the gas-phase reaction MoF3Cl2 → MoF2Cl2 + F by PBE0-D3(BJ) => d_reactant(Mo-F), leaving ligand 1.871 angstrom, total Mayer-Wiberg bond order to the leaving ligand 0.72, relaxed bond stiffness (inverse compliance) of the bond being cleaved 403 N/m, q_Bader(leaving ligand) in the reactant -0.61 e, electronic dissociation energy to frozen fragments 407 kJ/mol
the gas-phase reaction MoF2Cl3 → MoFCl3 + F by PBE0-D3(BJ) => d_reactant(Mo-F), leaving ligand 1.803 angstrom, total Mayer-Wiberg bond order to the leaving ligand 0.88, relaxed bond stiffness (inverse compliance) of the bond being cleaved 462 N/m, q_Bader(leaving ligand) in the reactant -0.56 e, electronic dissociation energy to frozen fragments 463 kJ/mol
gas-phase reaction Mo(NtBu)2F2 → Mo(NtBu)2F + F by PBE0-D3(BJ) => d_reactant(Mo-F), leaving ligand 1.873 angstrom, total Mayer-Wiberg bond order to the leaving ligand 0.65, relaxed bond stiffness (inverse compliance) of the bond being cleaved 393 N/m, q_Bader(leaving ligand) in the reactant -0.67 e, electronic dissociation energy to frozen fragments 552 kJ/mol